BaCF in C2/m, carbon-site phosphorus (P$_{C}$), 1 of 8 replaced by r²SCAN+D4 => total spin moment per cell 1 Bohr magnetons, largest on-site spin moment 0.221 Bohr magnetons
NiCN$_2$ (nickel carbodiimide) in Cmcm, neutral nickel vacancy (V$_{Ni}$), 32 atoms per supercell by B3LYP (remark: doubtful) => total spin moment per cell 0.000 Bohr magnetons
ZrSe2 in P63mc, Sb substituting for Se (site 2 of 2), 1 in 16 by r²SCAN+rVV10 (remark: doubtful) => total spin moment per cell 0.445 Bohr magnetons, largest on-site spin moment 0.106 Bohr magnetons
As$_3$Ga$_2$In$_2$P in Pm, neutral indium vacancy (V$_{In}$) (next to 3 As and 1 P), 32 atoms per supercell by HSE06 (remark: doubtful) => total spin moment per cell 0.249 Bohr magnetons, largest on-site spin moment 0.029 Bohr magnetons
pyrite-type magnesium peroxide, magnesium-site aluminum (Al$_{Mg}$), 1 of 16 replaced by AM05 => total spin moment per cell 0.998 Bohr magnetons, largest on-site spin moment 0.067 Bohr magnetons
pyrite platinum pernitride, platinum-site manganese (Mn$_{Pt}$), 1 of 16 replaced by r²SCAN+rVV10 => total spin moment per cell 3 Bohr magnetons, largest on-site spin moment 3.018 Bohr magnetons
F$_6$MoV in R$\bar{3}$, neutral molybdenum vacancy (Vac$_{Mo}$), 32 atoms per supercell by PBEsol+SOC => total spin moment per cell 13.99 Bohr magnetons, largest on-site spin moment 2.390 Bohr magnetons, magnitude of the largest atomic orbital magnetic moment 0.093 Bohr magnetons
S$_5$Se$_2$TeZn$_8$ in P3m1, neutral tellurium antisite on the zinc site (Te$_{Zn}$) (site 5 of 8), 48 atoms per supercell by TASK => total spin moment per cell 0.003 Bohr magnetons, largest on-site spin moment 0.000 Bohr magnetons